Calculated properties

an O vacancy with 2 N in place of 2 O beside it near the interface of amorphous SiO2 on amorphous InGaZnO4 (model 2), 6.6 Å into the amorphous InGaZnO4 from interface 1; r²SCAN (remark: one site in one model; a nearby site is lower; a lower state of another sort isn't counted; a lower structure may be missing; involves a charge at which two N have bonded as N2 or its anion; includes a wider rearrangement of the stack; an unsure charge correction; not checked against measurements); passivation reaction energy (exothermic negative), chemical potentials from N₂ and O₂ molecules, Fermi level at midgap of amorphous InGaZnO₄: 1.80 eV
O vacancy with 2 N in place of 2 O beside it near the interface of Al2O3 on Al0.25Ga0.75N(0001), 0.8 Å deep in a-Al₂O₃ on Ga-face Al₀.₂₅Ga₀.₇₅N (0001), interface 1; HISS (remark: one site in one model; a nearby site is lower; a lower state of another sort isn't counted; a lower structure may be missing; not checked against measurements); ΔE of passivation with N₂ and O₂ molecular references at E_F = E_midgap(Al₀.₂₅Ga₀.₇₅N), negative = exothermic: 7.87 eV